With PBEsol (partly with r2SCAN force constants) + T-matrix and Boltzmann transport, we obtain for the Fᵢ defect in 4H-SiC (4H phase, 1 × 10^20 cm^-3 of defects with charge -1, ignoring scattering by free carriers, mean over crystal directions) (remark: the same calculation in r2SCAN missed its lab check on dopants that give free carriers; the defect's scattering is probably a little low; from a small supercell, whose images affect the defect strongly) a κ_lat at 300 K with boundary scattering (L = 20 nm) of 27.1 W/m-K, a κ_lat at 300 K with boundary scattering (L = 100 nm) of 66.1 W/m-K and a κ_lat at 300 K with boundary scattering (L = 1000 nm) of 148 W/m-K.